Relaxed structures from a DFT study of interstitial O in Al8SbAs7 (F-43m)

They can include metastable forms and reference structures, such as a clean host or a free molecule. Learned potentials proposed many of the starting structures, and made any amorphous part.

A periodic cell (Al32As28OSb4, charge -2), relaxed in r2SCAN:
65
Lattice="0 11.485 0 -11.485 0 0 0 0 11.485" pbc="T T T"
As -5.716 0.02 0.018
As -11.462 5.769 0.018
As -2.851 8.63 0.02
Sb -11.345 0.138 0.12
Sb -5.844 5.638 0.15
Al -4.248 1.444 1.445
Al -1.445 4.34 1.444
Al -10.037 7.236 1.446
Al -7.143 10.036 1.444
Al -4.265 7.217 1.486
Al -1.432 10.051 1.47
Al -9.727 1.753 1.755
Al -7.462 4.02 1.766
As -2.843 0 2.887
O -8.594 2.887 2.903
As -5.578 2.891 2.892
As -0.112 2.899 2.888
As -2.847 5.784 2.891
As -8.59 5.905 2.892
As -11.484 8.64 2.887
As -5.697 8.635 2.891
As -8.581 11.369 2.89
Al -7.45 1.757 4.032
Al -9.725 4.032 4.031
Al -1.442 1.448 4.332
Al -4.249 4.337 4.34
Al -7.144 7.234 4.34
Al -1.433 7.223 4.294
Al -10.035 10.041 4.332
Al -4.258 10.049 4.294
Sb -5.817 0.141 5.649
Sb -11.34 5.664 5.65
As -11.457 0.026 5.758
As -2.841 2.895 5.78
As -5.717 5.765 5.763
As -8.587 8.642 5.78
As -2.846 8.636 5.759
As -8.586 2.897 5.905
Al -10.034 1.449 7.233
Al -4.253 1.492 7.223
Al -7.142 4.34 7.235
Al -1.432 4.312 7.216
Al -9.989 7.228 7.222
Al -4.282 7.201 7.2
Al -7.169 10.051 7.216
Al -1.409 10.072 7.193
As -2.844 0.019 8.631
As -11.483 2.898 8.63
As -5.695 2.894 8.634
As -8.59 5.785 8.635
As -2.853 5.762 8.636
As -11.462 8.637 8.63
As -5.719 8.63 8.637
As -8.585 11.483 8.629
Al -7.144 1.444 10.034
Al -1.435 1.49 10.043
Al -10.039 4.338 10.037
Al -9.993 10.047 10.042
Al -4.266 4.301 10.054
Al -7.182 7.215 10.053
Al -1.417 7.2 10.066
Al -4.282 10.066 10.067
As -8.589 2.891 11.367
As -2.846 2.894 11.483
As -8.588 8.636 11.481

A periodic cell (Al32As28OSb4, atomic moments summing to 1 μB), relaxed in r2SCAN with forces of up to 0.17 eV/Å left:
65
Lattice="0 11.485 0 -11.485 0 0 0 0 11.485" pbc="T T T"
As -5.743 -0.001 0.001
As -8.609 2.87 0.016
As -2.873 2.87 0.007
As -0.001 5.742 0
As -2.871 8.619 0.016
As -8.615 8.612 0.164
Al -4.313 1.429 1.437
Al -1.432 4.31 1.431
Al -9.97 1.469 1.481
Al -7.226 4.255 1.485
Al -10.078 7.149 1.481
Al -4.273 7.258 1.48
Al -1.486 10 1.487
Al -7.151 10.076 1.485
As -8.604 0.017 2.886
As -2.876 0.01 2.876
As -5.731 2.866 2.876
As -0.009 2.87 2.873
As -8.608 5.726 2.87
As -2.872 5.734 2.873
As -5.725 8.622 2.885
As -0.016 8.617 2.871
Al -1.437 1.429 4.314
Al -7.193 1.454 4.289
Al -9.968 4.262 4.274
Al -4.313 4.306 4.314
Al -7.159 7.158 4.275
Al -1.48 7.258 4.274
Al -4.289 10.034 4.289
Al -10.068 10.068 4.275
As -8.618 8.609 5.593
As -8.604 2.857 5.726
As -2.875 2.867 5.731
As -5.743 5.742 5.743
As -2.886 8.623 5.725
As 0 11.484 5.743
Sb -11.407 5.819 5.831
Sb -5.862 11.367 5.862
Al -10.068 1.466 7.16
Al -4.288 1.454 7.193
Al -7.151 4.258 7.152
Al -1.483 4.256 7.225
Al -4.274 7.158 7.16
Al -1.484 10.075 7.151
Al -9.709 7.517 7.493
Al -7.458 9.768 7.46
As -2.885 0.017 8.604
As -8.618 0.149 8.618
As -5.725 2.856 8.604
As -0.015 2.871 8.609
As -8.614 5.578 8.616
As -2.868 5.726 8.609
O -8.608 8.616 8.609
As -5.592 8.609 8.618
As -0.162 8.613 8.616
Al -7.489 7.514 9.713
Al -9.717 9.743 9.718
Al -1.479 1.469 9.969
Al -4.272 4.263 9.968
Al -7.159 1.467 10.068
Al -10.077 4.261 10.078
Al -1.481 7.15 10.078
Al -4.275 10.068 10.068
Sb -5.831 5.818 11.408
Sb -11.41 11.394 11.41

A periodic cell (Al32As28OSb4, charge -1, atomic moments summing to 0.5 μB), relaxed in r2SCAN with forces of up to 0.24 eV/Å left:
65
Lattice="0 11.485 0 -11.485 0 0 0 0 11.485" pbc="T T T"
As -8.612 2.87 0.022
As -2.872 2.872 0.01
As -11.483 5.745 0
As -2.867 8.619 0.022
As -5.743 11.483 0.006
As -8.61 8.614 0.147
Al -4.308 1.434 1.438
Al -1.433 4.309 1.432
Al -10.009 1.459 1.459
Al -7.2 4.274 1.46
Al -10.061 7.165 1.468
Al -4.282 7.227 1.459
Al -1.464 10.034 1.459
Al -7.165 10.063 1.476
As -8.614 0.024 2.872
As -2.876 0.004 2.876
As -5.738 2.866 2.875
As -0.004 2.874 2.875
As -8.606 5.721 2.861
As -2.868 5.74 2.873
As -5.72 8.616 2.874
As -0.019 8.623 2.858
Al -1.437 1.43 4.31
Al -7.2 1.452 4.286
Al -9.972 4.267 4.275
Al -4.311 4.305 4.309
Al -7.163 7.16 4.269
Al -1.472 7.258 4.275
Al -4.289 10.028 4.287
Al -10.067 10.065 4.269
As -8.619 8.608 5.597
As -8.605 2.857 5.728
As -2.874 2.868 5.736
As -5.744 5.741 5.743
As -2.884 8.622 5.729
As 0 11.483 5.744
Sb -11.401 5.822 5.827
Sb -5.864 11.362 5.86
Al -10.067 1.465 7.17
Al -4.288 1.453 7.204
Al -7.152 4.258 7.162
Al -1.477 4.263 7.23
Al -4.276 7.159 7.169
Al -1.482 10.074 7.164
Al -9.72 7.51 7.499
Al -7.467 9.761 7.473
As -2.875 0.027 8.617
As -8.616 0.14 8.617
As -5.717 2.863 8.616
As -0.024 2.862 8.62
As -8.617 5.584 8.609
As -2.876 5.718 8.617
O -8.616 8.611 8.627
As -5.6 8.611 8.617
As -0.155 8.609 8.608
Al -7.485 7.502 9.741
Al -9.732 9.746 9.746
Al -1.468 1.462 10.024
Al -4.279 4.272 10.015
Al -7.164 1.466 10.067
Al -10.073 4.261 10.072
Al -1.479 7.156 10.069
Al -4.274 10.065 10.067
Sb -5.85 5.84 11.364
Sb -11.38 11.372 11.361

A periodic cell (Al32As28OSb4, charge +2), relaxed in r2SCAN with forces of up to 0.23 eV/Å left:
65
Lattice="0 11.485 0 -11.485 0 0 0 0 11.485" pbc="T T T"
As -5.761 0.008 0.029
Sb -5.818 5.737 0.037
As -0.019 5.723 0.025
As -2.977 8.491 0.03
As -8.636 8.596 0.025
O -0.069 1.218 0.098
As -2.931 2.963 0.104
Al -10.263 1.676 1.301
Al -10.094 7.138 1.45
Al -7.246 10.109 1.439
Al -4.356 1.449 1.456
Al -7.292 4.231 1.528
Al -1.5 4.396 1.521
Al -4.37 7.199 1.58
Al -1.72 9.791 1.684
As -8.821 0.065 2.729
As -2.89 0.037 2.885
As -5.773 2.874 2.897
As -0.08 2.927 2.914
As -8.635 5.76 2.89
As -0.016 8.557 2.935
As -5.817 8.67 2.892
As -2.946 5.77 2.962
Al -7.328 1.498 4.203
Al -10.01 4.264 4.258
Al -7.198 7.187 4.325
Al -1.557 7.242 4.342
Al -4.283 10.015 4.27
Al -10.09 10.088 4.303
Al -1.445 1.444 4.352
Al -4.357 4.295 4.372
As -8.631 2.887 5.746
As -8.625 8.653 5.722
As -0.02 0.009 5.766
Sb -5.714 0.065 5.764
As -2.877 2.864 5.786
Sb -0.026 5.725 5.761
As -5.763 5.765 5.763
As -2.902 8.672 5.801
Al -10.072 1.455 7.155
Al -7.154 4.293 7.171
Al -9.954 7.196 7.183
Al -4.33 7.19 7.191
Al -7.202 10.008 7.201
Al -1.41 10.065 7.228
Al -1.52 4.255 7.274
Al -4.157 1.497 7.362
As -8.563 0.073 8.559
As -11.437 2.924 8.615
As -5.728 2.869 8.648
As -8.571 5.755 8.591
As -2.906 5.752 8.626
As -0.019 8.508 8.579
As -5.723 8.66 8.624
As -2.64 0.003 8.899
Al -9.774 9.848 9.717
Al -4.286 4.289 10.02
Al -10.018 4.373 10.037
Al -7.217 7.254 9.973
Al -7.16 1.449 10.085
Al -1.462 7.108 10.087
Al -4.307 10.056 10.123
Al -1.254 1.794 10.312
Sb -0.207 10.658 11.237
As -8.632 2.893 11.454

A periodic cell (Al32As28OSb4, charge +1, atomic moments summing to 0.5 μB), relaxed in r2SCAN with forces of up to 0.19 eV/Å left:
65
Lattice="0 11.485 0 -11.485 0 0 0 0 11.485" pbc="T T T"
As -5.759 0.009 0.028
Sb -5.781 5.707 0.026
As -0.014 5.726 0.029
As -2.969 8.513 0.028
As -8.586 8.567 0.031
O -0.053 1.289 0.142
As -2.911 2.936 0.091
Al -10.24 1.686 1.329
Al -7.231 10.095 1.442
Al -4.345 1.444 1.456
Al -7.275 4.238 1.521
Al -1.496 4.385 1.514
Al -10.08 7.151 1.452
Al -4.358 7.202 1.554
Al -1.667 9.807 1.655
As -8.819 0.06 2.722
As -2.879 0.028 2.886
As -5.776 2.866 2.894
As -0.072 2.944 2.934
As -8.631 5.754 2.895
As -2.938 5.78 2.949
As -0.015 8.56 2.936
As -5.801 8.659 2.896
Al -7.341 1.483 4.191
Al -10.006 4.271 4.282
Al -7.197 7.187 4.329
Al -1.539 7.236 4.339
Al -4.268 10.005 4.272
Al -10.09 10.082 4.303
Al -1.446 1.446 4.353
Al -4.354 4.3 4.355
Sb -5.755 0.045 5.728
As -8.634 8.646 5.731
As -0.017 0.01 5.769
As -8.631 2.876 5.753
As -2.893 2.869 5.774
Sb -0.032 5.723 5.781
As -5.761 5.763 5.763
As -2.889 8.665 5.805
Al -10.068 1.444 7.175
Al -7.173 4.307 7.176
Al -9.985 7.217 7.206
Al -4.321 7.185 7.194
Al -7.207 9.996 7.21
Al -1.437 10.095 7.244
Al -4.228 1.492 7.305
Al -1.519 4.235 7.277
As -8.567 0.046 8.58
As -11.443 2.904 8.63
As -5.753 2.876 8.633
As -2.898 5.741 8.632
As -8.587 5.771 8.597
As -5.723 8.646 8.626
As -0.023 8.555 8.611
As -2.75 0.076 8.801
Al -9.77 9.848 9.818
Al -4.269 4.253 10.013
Al -10.022 4.366 10.04
Al -7.193 7.227 9.99
Al -7.165 1.448 10.082
Al -1.459 7.122 10.091
Al -4.301 10.073 10.095
Al -1.256 1.717 10.302
Sb -0.268 10.738 11.172
As -8.623 2.899 11.461

A periodic cell (Al32As28OSb4, charge +2), relaxed in r2SCAN with forces of up to 0.14 eV/Å left:
65
Lattice="0 11.485 0 -11.485 0 0 0 0 11.485" pbc="T T T"
As -8.684 2.792 0.022
As -2.845 2.801 0.038
As -0.012 5.75 0.023
As -5.757 11.461 0.023
Sb -0.027 11.459 0.032
Sb -5.645 4.896 0.12
O -5.809 6.949 0.058
As -8.646 8.672 0.094
Al -4.543 7.479 1.262
Al -1.48 4.344 1.43
Al -4.34 1.371 1.465
Al -10.089 7.184 1.453
Al -1.53 9.981 1.537
Al -7.245 10.132 1.511
Al -10.08 1.481 1.571
Al -7.463 4.029 1.753
As -3.104 5.766 2.684
As -2.883 0.01 2.907
As -0.061 2.918 2.9
As -8.638 5.781 2.909
As -0.028 8.605 2.898
As -5.83 8.673 2.92
As -8.688 0.021 2.956
As -5.754 2.768 2.981
Al -1.597 7.24 4.185
Al -1.442 1.44 4.336
Al -10.025 4.262 4.289
Al -4.353 4.332 4.313
Al -4.268 10.005 4.275
Al -7.311 1.471 4.367
Al -7.188 7.185 4.362
Al -10.102 10.04 4.37
As -2.88 2.905 5.723
Sb -0.011 5.8 5.746
As -2.893 8.613 5.744
As -0.014 0.019 5.776
As -8.633 2.928 5.819
As -5.757 5.75 5.77
As -8.631 8.609 5.78
Sb -5.766 11.465 5.801
Al -10.063 1.449 7.204
Al -4.218 1.494 7.218
Al -1.461 4.248 7.215
Al -7.17 4.359 7.245
Al -4.327 7.188 7.168
Al -1.422 10.036 7.171
Al -9.925 7.236 7.343
Al -7.267 9.974 7.292
As -8.634 0.01 8.637
As -2.829 0.019 8.583
As -5.766 2.828 8.619
As -11.457 2.909 8.639
As -2.814 5.801 8.574
As -11.48 8.618 8.639
As -5.7 8.645 8.633
As -8.443 5.792 8.835
Al -4.003 4.113 9.779
Al -1.45 1.479 9.976
Al -9.999 9.998 10.017
Al -4.277 10.116 10.025
Al -7.19 1.382 10.092
Al -10.035 4.342 10.099
Al -1.409 7.192 10.079
Al -7.02 7.444 10.274
As -2.873 8.655 11.449

A periodic cell (Al64As56OSb8, atomic moments summing to 1 μB), relaxed in r2SCAN with forces of up to 0.37 eV/Å left:
129
Lattice="-11.485 0 11.485 0 11.485 11.485 -11.485 11.485 0" pbc="T T T"
As -8.628 8.625 0.164
As -2.877 0 2.877
As -8.605 5.733 2.884
As -2.876 5.724 2.874
As -11.492 8.613 2.891
As -5.736 8.599 2.885
As -8.617 11.484 2.892
As -11.495 14.351 2.882
Al -4.311 4.299 4.309
Al -7.176 7.173 4.317
Al -10.055 10.052 4.323
Al -12.921 12.912 4.319
As -8.615 2.883 5.737
As -5.745 5.731 5.74
As -14.342 8.61 5.741
As -8.618 8.606 5.745
As -2.887 8.6 5.735
As -11.492 11.479 5.748
Sb -5.745 11.481 5.745
As -8.623 14.338 5.741
As -14.355 14.355 5.747
Al -7.178 4.314 7.175
Al -9.996 7.231 7.241
Al -4.321 7.17 7.172
Al -12.914 10.049 7.18
Al -7.24 9.988 7.24
Al -10.055 12.907 7.177
Al -12.945 15.766 7.236
Al -15.754 12.954 7.252
As -8.616 0.163 8.614
As -11.5 2.883 8.62
As -5.74 2.884 8.615
As -14.351 5.73 8.628
As -8.62 5.731 8.62
As -2.887 5.735 8.609
As -17.07 8.624 8.605
As -11.493 8.606 8.62
As -5.744 8.606 8.617
As -0.166 8.623 8.622
As -14.342 11.485 8.617
As -8.619 11.481 8.62
As -2.892 11.485 8.617
As -11.492 14.339 8.61
As -5.739 14.342 8.627
As -8.62 17.068 8.612
Al -7.241 7.231 9.996
Al -9.998 9.988 9.996
Al -12.981 12.981 9.995
Al -15.729 15.73 9.995
Al -10.062 4.312 10.06
Al -12.92 7.171 10.06
Al -15.748 10.067 10.081
Al -4.324 10.053 10.055
Al -7.178 12.91 10.055
Al -18.638 12.965 10.085
Al -10.069 15.744 10.073
Al -12.968 18.635 10.078
As -8.621 2.883 11.5
As -11.494 5.734 11.492
As -14.349 8.6 11.501
As -8.621 8.606 11.492
As -2.891 8.614 11.492
As -17.226 11.483 11.491
Sb -11.49 11.484 11.491
As -5.749 11.48 11.492
As -8.605 14.342 11.496
As -14.357 14.353 11.496
As -2.881 14.351 11.496
Sb -17.227 17.221 11.489
As -11.484 17.224 11.486
Al -12.924 4.3 12.924
Al -10.062 7.17 12.917
Al -7.181 10.05 12.913
Al -15.796 12.915 12.921
Al -4.318 12.914 12.921
Al -12.917 15.795 12.917
Al -7.216 15.768 12.945
Al -15.767 7.201 12.953
Al -12.988 9.988 12.984
Al -18.636 10.07 12.97
Al -21.472 12.953 12.968
Al -9.994 12.984 12.979
Al -18.721 15.729 12.988
Al -10.074 18.636 12.969
Al -15.732 18.713 12.983
Al -12.959 21.458 12.961
As -8.626 5.729 14.347
As -11.502 8.601 14.346
As -5.741 8.61 14.342
As -8.617 11.486 14.341
As -14.363 11.487 14.362
As -17.222 14.35 14.361
As -11.495 14.355 14.358
As -5.744 14.351 14.357
As -14.359 17.213 14.36
Al -15.737 9.984 15.734
Al -10.085 10.072 15.744
Al -18.722 12.979 15.738
Al -9.993 15.733 15.728
Al -18.641 18.631 15.748
Al -12.982 18.713 15.734
Al -12.959 7.208 15.76
Al -12.923 12.917 15.794
Al -7.246 12.956 15.751
Al -21.488 15.761 15.772
Al -15.8 15.792 15.8
Al -15.759 21.454 15.759
As -8.609 8.622 17.065
As -11.492 11.486 17.224
As -14.362 14.35 17.223
As -17.23 17.222 17.231
Sb -11.489 17.22 17.229
Sb -22.867 17.342 17.335
Sb -17.308 22.895 17.304
Al -12.972 10.073 18.632
Al -10.085 12.967 18.635
Al -18.644 15.745 18.645
Al -15.751 18.635 18.644
Al -15.74 12.981 18.724
Al -12.991 15.731 18.723
Al -21.21 18.972 18.993
Al -18.969 21.212 18.977
O -20.1 20.073 20.108
Al -18.978 18.964 21.222
Al -21.204 21.193 21.209
Al -12.969 12.955 21.474
Al -15.776 15.767 21.502
Sb -17.346 17.347 22.861
Sb -22.896 22.893 22.893

A periodic cell (Al64As56OSb8, charge -1, atomic moments summing to 0.5 μB), relaxed in r2SCAN with forces of up to 0.36 eV/Å left:
129
Lattice="-11.485 0 11.485 0 11.485 11.485 -11.485 11.485 0" pbc="T T T"
As -8.629 8.627 0.154
As -0.011 2.871 2.868
As -2.874 5.734 2.861
As -11.488 8.608 2.883
As -5.732 8.598 2.873
As -8.616 11.494 2.885
Al -4.303 4.302 4.294
Al -7.172 7.169 4.304
Al -10.053 10.055 4.311
Al -12.921 12.916 4.298
As -2.867 2.867 5.725
As -5.739 5.735 5.733
As -14.347 8.614 5.735
As -8.613 8.609 5.732
As -2.878 8.6 5.727
As -11.491 11.483 5.732
As -8.628 14.346 5.73
Al -7.173 4.312 7.166
Al -9.995 7.237 7.233
Al -4.308 7.169 7.165
Al -7.238 9.991 7.23
Al -12.916 10.055 7.17
Al -10.06 12.915 7.168
Al -15.754 12.953 7.205
Al -12.94 15.765 7.186
As -8.623 0.165 8.618
As -11.497 2.886 8.611
As -5.73 2.882 8.6
As -14.355 5.728 8.625
As -8.615 5.735 8.609
As -2.879 5.724 8.596
As -17.088 8.62 8.602
As -11.494 8.611 8.612
As -5.741 8.605 8.603
As -0.157 8.627 8.624
As -14.345 11.493 8.602
As -8.62 11.486 8.606
As -2.888 11.49 8.613
As -11.5 14.344 8.599
As -5.736 14.344 8.619
As -8.617 17.076 8.611
Al -7.237 7.234 9.99
Al -9.996 9.993 9.99
Al -4.319 10.051 10.045
Al -7.179 12.915 10.047
Al -12.98 12.98 9.984
Al -15.728 15.73 9.985
Al -10.059 4.315 10.053
Al -12.921 7.171 10.053
Al -15.752 10.061 10.057
Al -18.633 12.967 10.073
Al -10.065 15.745 10.057
Al -12.961 18.635 10.058
As -8.617 2.887 11.491
As -11.494 5.736 11.486
As -14.354 8.598 11.49
As -8.622 8.606 11.486
As -2.886 8.611 11.482
As -17.226 11.475 11.479
Sb -11.489 11.487 11.488
As -5.748 11.478 11.475
As -8.606 14.343 11.49
As -14.357 14.352 11.491
As -2.883 14.351 11.481
Sb -17.224 17.224 11.487
As -11.483 17.222 11.474
Al -12.931 4.3 12.915
Al -15.776 7.185 12.933
Al -10.062 7.17 12.918
Al -7.18 10.052 12.908
Al -15.797 12.908 12.909
Al -4.314 12.913 12.908
Al -12.913 15.796 12.908
Al -7.195 15.764 12.932
Al -12.948 21.459 12.944
Al -12.983 9.977 12.976
Al -18.645 10.067 12.961
Al -21.485 12.96 12.957
Al -9.985 12.98 12.977
Al -18.726 15.735 12.987
Al -10.064 18.633 12.956
Al -15.734 18.722 12.982
As -8.633 5.727 14.35
As -11.501 8.598 14.349
As -5.745 8.614 14.342
As -14.357 11.485 14.349
As -8.608 11.489 14.341
As -2.873 11.478 14.345
As -17.218 14.35 14.349
As -11.494 14.351 14.35
As -5.735 14.352 14.343
As -14.358 17.213 14.351
As -8.6 17.208 14.359
Al -15.731 9.981 15.726
Al -10.067 10.061 15.747
Al -18.724 12.986 15.734
Al -7.21 12.952 15.748
Al -9.989 15.729 15.723
Al -12.986 18.717 15.729
Al -12.944 7.182 15.769
Al -12.916 12.909 15.79
Al -21.524 15.769 15.776
Al -15.802 15.796 15.795
Al -18.656 18.64 15.754
Al -15.771 21.476 15.763
As -8.61 8.62 17.078
Sb -17.224 11.486 17.222
As -11.487 11.477 17.22
As -14.357 14.351 17.211
As -8.606 14.364 17.209
As -17.232 17.224 17.225
Sb -11.489 17.222 17.222
Sb -17.336 22.877 17.332
Sb -22.844 17.357 17.359
Al -12.964 10.065 18.639
Al -10.079 12.965 18.628
Al -18.652 15.75 18.645
Al -15.76 18.641 18.648
Al -15.735 12.984 18.721
Al -12.992 15.733 18.72
Al -21.225 18.964 18.972
Al -18.965 21.218 18.957
O -20.105 20.075 20.095
Al -18.975 18.961 21.222
Al -21.215 21.194 21.21
Al -12.961 12.956 21.48
Al -15.784 15.771 21.512
Sb -17.369 17.357 22.835
Sb -22.876 22.89 22.874

A periodic cell (Al64As56OSb8, charge -2), relaxed in r2SCAN:
129
Lattice="-11.485 0 11.485 0 11.485 11.485 -11.485 11.485 0" pbc="T T T"
As -5.732 2.877 2.872
As -0.136 2.871 2.873
As -8.609 5.756 2.871
As -2.873 5.754 2.88
As -8.61 11.344 2.871
Al -4.303 4.318 4.317
Al -7.166 7.184 4.316
Al -10.057 10.021 4.315
Al -12.948 12.914 4.318
As -8.61 2.874 5.75
Sb -11.488 5.746 5.748
As -14.352 8.615 5.749
Sb -17.223 11.48 5.747
As -11.48 11.488 5.741
As -2.873 2.881 5.755
As -5.731 5.755 5.752
As -8.606 8.612 5.752
As -8.613 14.357 5.885
Al -7.166 4.317 7.179
Al -9.977 7.24 7.241
Al -4.297 7.195 7.191
Al -7.191 10.035 7.194
Al -12.909 10.058 7.171
Al -10.059 12.914 7.208
Al -15.729 12.991 7.24
Al -12.936 15.784 7.196
As -5.729 2.881 8.611
As -14.352 5.749 8.613
As -2.871 5.744 8.615
As -8.604 5.751 8.611
As -17.219 8.614 8.614
As -11.488 8.615 8.616
As -5.747 8.621 8.616
As -14.352 11.48 8.614
As -8.606 11.478 8.615
As -11.494 14.366 8.618
As -5.733 14.35 8.616
Al -10.053 4.314 10.023
Al -7.19 7.196 10.033
Al -9.974 9.989 9.989
Al -4.296 10.046 10.041
Al -18.65 12.913 10.021
Al -7.169 12.914 10.047
Al -12.979 12.992 9.99
Al -15.775 15.784 10.035
Al -10.057 15.804 10.047
Al -12.93 18.679 10.041
Al -12.909 7.169 10.058
Al -15.795 10.057 10.058
As -8.611 2.868 11.349
Sb -17.218 5.747 11.478
As -11.479 5.739 11.489
As -14.351 8.613 11.48
As -8.605 8.616 11.479
As -2.87 8.62 11.491
As -17.225 11.489 11.487
Sb -11.485 11.481 11.483
As -5.731 11.483 11.48
As -14.352 14.366 11.475
As -8.61 14.361 11.474
As -2.871 14.351 11.478
As -11.49 17.243 11.477
Sb -22.843 11.617 11.612
Sb -17.356 17.103 11.614
Al -12.947 4.317 12.915
Al -10.055 7.205 12.914
Al -18.65 10.021 12.911
Al -7.167 10.05 12.912
Al -15.76 12.914 12.912
Al -4.301 12.916 12.917
Al -12.919 15.803 12.909
Al -15.773 18.681 12.933
Al -10.053 18.669 12.912
Al -12.934 21.521 12.935
Al -15.728 7.241 12.991
Al -12.979 9.989 12.994
Al -9.989 12.981 12.976
Al -7.231 15.74 12.976
Al -21.231 13.221 13.225
Al -18.965 15.487 13.226
As -5.732 8.617 14.349
As -14.351 17.236 14.348
As -11.493 20.096 14.35
As -8.613 5.878 14.359
As -17.214 8.613 14.364
As -11.492 8.616 14.364
As -14.354 11.477 14.364
As -8.611 11.479 14.356
O -20.097 14.356 14.359
As -17.089 14.354 14.357
As -11.49 14.36 14.355
As -14.356 22.961 14.351
Al -18.967 13.223 15.491
Al -21.231 15.488 15.492
Al -7.231 12.979 15.735
Al -9.989 15.739 15.734
Al -12.98 18.723 15.721
Al -15.728 21.472 15.721
Al -12.936 7.197 15.781
Al -15.775 10.036 15.782
Al -10.056 10.049 15.8
Al -12.92 12.914 15.797
Al -15.762 15.8 15.798
Al -18.653 18.691 15.8
Sb -17.354 11.615 17.103
Sb -22.841 17.103 17.101
As -14.354 8.619 17.225
As -8.619 8.616 17.236
As -11.488 11.483 17.236
As -14.352 14.35 17.234
As -17.227 17.225 17.223
Al -12.929 10.047 18.672
Al -15.774 12.936 18.679
Al -10.051 12.915 18.667
Al -12.98 15.718 18.725
Al -18.653 15.803 18.692
Al -21.523 18.683 18.681
Al -15.797 18.656 18.654
Al -18.732 21.471 18.725
As -11.482 8.62 20.099
As -14.355 11.495 20.1
As -11.49 14.35 20.097
As -20.105 17.239 20.1
As -20.102 22.96 20.098
Al -12.936 12.937 21.519
Al -15.726 15.72 21.47
Al -18.731 18.725 21.472
Al -21.521 21.521 21.519
As -20.102 20.099 22.958

A periodic cell (Al64As56OSb8, charge +1, atomic moments summing to 0.5 μB), relaxed in r2SCAN:
129
Lattice="-11.485 0 11.485 0 11.485 11.485 -11.485 11.485 0" pbc="T T T"
As -8.612 8.627 0.014
As -2.873 0.011 2.877
As -2.884 5.677 2.887
As -8.614 5.758 2.869
As -11.475 8.631 2.879
As -5.744 8.593 2.872
As -8.606 11.476 2.876
As -11.481 14.338 2.88
Al -4.326 4.257 4.328
Al -7.166 7.159 4.318
Al -10.044 10.053 4.318
Al -12.911 12.908 4.32
Sb -5.765 0.033 5.731
As -5.739 5.715 5.742
As -8.61 8.597 5.738
As -2.868 8.595 5.746
As -14.355 8.664 5.788
As -11.478 11.48 5.755
As -14.345 14.332 5.763
Sb -11.463 17.202 5.77
Al -7.156 4.265 7.159
Al -9.956 7.158 7.203
Al -4.309 7.154 7.167
Al -7.202 9.967 7.209
Al -12.896 10.081 7.229
Al -10.047 12.923 7.156
Al -15.688 12.962 7.293
Al -12.982 15.724 7.254
As -8.614 0.011 8.614
As -8.597 5.679 8.606
As -11.479 8.517 8.578
As -5.723 8.598 8.609
As -17.191 8.658 8.614
As -8.565 11.512 8.573
As -2.873 11.477 8.604
As -17.214 14.341 8.631
As -11.412 14.4 8.613
As -14.344 17.239 8.62
As -14.196 11.553 8.789
Al -9.767 9.81 9.798
Al -10.045 4.269 10.049
Al -7.194 7.172 9.959
Al -4.309 10.054 10.046
Al -15.72 15.738 9.985
Al -10.005 15.885 10.019
Al -12.915 7.093 10.059
Al -15.754 10.07 10.08
Al -18.653 12.907 10.059
Al -7.15 12.93 10.051
Al -12.912 18.675 10.058
Al -12.721 13.202 10.266
Sb -11.728 10.725 11.193
As -8.605 14.396 11.425
As -11.484 5.685 11.488
As -14.414 8.495 11.489
As -8.562 8.533 11.487
As -2.872 8.632 11.479
As -17.219 11.481 11.495
As -5.744 11.485 11.475
As -20.088 14.339 11.489
As -2.876 14.337 11.481
Sb -17.203 17.215 11.503
As -11.483 17.246 11.487
Sb -5.781 17.195 11.462
Sb -11.485 22.966 11.485
O -11.488 12.758 11.558
As -14.368 14.418 11.556
Al -10.216 13.167 12.768
Al -12.923 4.266 12.925
Al -10.058 7.117 12.903
Al -18.652 10.048 12.925
Al -7.214 10.086 12.892
Al -15.809 12.924 12.918
Al -4.315 12.91 12.915
Al -10.055 18.673 12.92
Al -15.786 7.141 13.007
Al -21.473 12.964 12.981
Al -18.716 15.724 12.979
Al -7.254 15.724 12.987
Al -12.954 15.892 12.968
Al -15.76 18.777 12.981
Al -12.979 21.485 12.985
Al -13.148 9.792 13.144
As -8.812 11.531 14.162
As -5.763 14.33 14.347
As -11.48 8.526 14.393
As -5.784 8.665 14.358
As -14.359 11.507 14.363
As -17.214 14.363 14.368
As -11.54 14.419 14.375
As -20.089 17.224 14.36
As -14.39 17.309 14.392
Al -7.33 12.955 15.648
Al -15.731 9.968 15.734
Al -18.718 12.98 15.731
Al -21.469 15.723 15.732
Al -9.983 15.743 15.729
Al -15.742 21.498 15.746
Al -13 7.162 15.77
Al -10.083 10.078 15.751
Al -12.91 12.931 15.808
Al -15.799 15.824 15.799
Al -18.665 18.679 15.79
Al -12.98 18.776 15.763
As -8.618 8.659 17.185
Sb -17.213 11.485 17.212
As -11.493 11.483 17.221
As -8.626 14.34 17.213
As -20.082 14.363 17.236
As -14.37 14.36 17.212
Sb -11.504 17.216 17.209
As -17.227 17.257 17.226
Al -12.921 10.049 18.654
Al -10.057 12.91 18.653
Al -15.731 12.978 18.717
Al -12.981 15.719 18.714
Al -18.654 15.824 18.654
Al -15.791 18.678 18.665
Al -21.476 18.769 18.696
Al -18.721 21.492 18.716
As -11.492 8.628 20.097
As -11.486 14.342 20.09
As -17.234 14.362 20.079
As -14.367 17.213 20.086
As -20.066 17.301 20.067
Al -12.978 12.965 21.471
Al -15.737 15.718 21.474
Al -18.698 18.771 21.477
Al -21.473 21.481 21.476
